First-principles data

Crystal	Symmetry	Method	Result
GeMoO5	Ima2	r²SCAN	magnetic moment 0.00 Bohr magnetons per atom
Ba3Mn2As2Te2	R-3m	HSE	calculated E_gap 1.35 eV
Fe4Ge3	P-3m1	r²SCAN	ΔEf 0.04 eV/atom
InAlSi2S6	R3	r²SCAN	density 3.02 g/cc; energy relative to competing phases 47 meV/atom; E_coh per atom 4.12 eV/atom